DFT-r2SCAN predicts that CaLaIrGe2 (C2/m) has a field gradient Vzz (Ir) of 40.4 ×10²¹ V/m², a field gradient's asymmetry (Ir) of 0.21, a quadrupole coupling size (Ir) of 798 MHz and a highest NQR line (Ir) of 402 MHz.
DFT-r2SCAN gives Sc₃Ir₂Ga₃ (P6̄2m) a field gradient Vzz (Ir) of 25.0 ×10²¹ V/m² and a field gradient's asymmetry (Ir) of 0.00.
r²SCAN+U predicts that Na₃Cu₂IrO₆ (C2/m) has a field gradient Vzz (Ir) of -15.3 ×10²¹ V/m² and a field gradient's asymmetry (Ir) of 0.58.
DFT-r2SCAN gives Ba₃Tb₂IrO₉ (P3̄m1) a field gradient Vzz (Ir) of 1.40 ×10²¹ V/m², a field gradient's asymmetry (Ir) of 0.22, a quadrupole coupling size (Ir) of 27.5 MHz and a highest NQR line (Ir) of 13.9 MHz.
DFT-r2SCAN predicts that VCrNiIr (Pmmm) has a field gradient Vzz (Ir) of -4.98 ×10²¹ V/m², a field gradient's asymmetry (Ir) of 0.48, a quadrupole coupling size (Ir) of 98.2 MHz and a highest NQR line (Ir) of 50.9 MHz.
DFT-r2SCAN predicts that Pt₂InSn (P6̄m2) has a field gradient Vzz (Pt) of -30.3 ×10²¹ V/m² and a field gradient's asymmetry (Pt) of 0.00.
DFT-r2SCAN gives Pd9PtGa2 (P4/mmm) a field gradient Vzz (Pt) of -6.68 ×10²¹ V/m² and a field gradient's asymmetry (Pt) of 0.00.
r²SCAN+rVV10 predicts that AuSn₃Te₄ (R3m) has a field gradient Vzz (Au) of -4.83 ×10²¹ V/m², a field gradient's asymmetry (Au) of 0.00, a quadrupole coupling size (Au) of 63.8 MHz and a highest NQR line (Au) of 31.9 MHz.
DFT-r2SCAN predicts that Ba₂PtCu (P2₁/m) has a field gradient Vzz (Pt) of 16.5 ×10²¹ V/m² and a field gradient's asymmetry (Pt) of 0.53.
DFT-r2SCAN gives Y₃Ir₂Ge₃ (Cmcm) a field gradient Vzz (Ir) of 25.9 ×10²¹ V/m², a field gradient's asymmetry (Ir) of 0.09, a quadrupole coupling size (Ir) of 510 MHz and a highest NQR line (Ir) of 256 MHz.
r²SCAN+rVV10 predicts that Lu5Au2Te2 (Cmce) has a field gradient Vzz (Au) of 16.3 ×10²¹ V/m², a field gradient's asymmetry (Au) of 0.08, a quadrupole coupling size (Au) of 215 MHz and a highest NQR line (Au) of 108 MHz.
DFT-r2SCAN gives Sc₄AuC₂Bi (P6̄m2) a field gradient Vzz (Au) of 2.09 ×10²¹ V/m², a field gradient's asymmetry (Au) of 0.00, a quadrupole coupling size (Au) of 27.7 MHz and a highest NQR line (Au) of 13.8 MHz.
DFT-r2SCAN predicts that ScAu₂Zn₂ (I4/mmm) has a field gradient Vzz (Au) of -28.5 ×10²¹ V/m² and a field gradient's asymmetry (Au) of 0.00.
DFT-r2SCAN predicts that La₇CoAu₂ (C2/c) has a field gradient Vzz (Au) of 16.7 ×10²¹ V/m² and a field gradient's asymmetry (Au) of 0.37.
DFT-r2SCAN predicts that Hf₂ZrIr (P4/mmm) has a field gradient Vzz (Hf) of 4.64 ×10²¹ V/m², a quadrupole coupling size (Hf) of 378 MHz and a highest NQR line (Hf) of 81.0 MHz.
DFT-r2SCAN gives Ca₃Ir₂B (C2/c) a field gradient Vzz (Ir) of -32.1 ×10²¹ V/m², a field gradient's asymmetry (Ir) of 0.34, a quadrupole coupling size (Ir) of 633 MHz and a highest NQR line (Ir) of 323 MHz.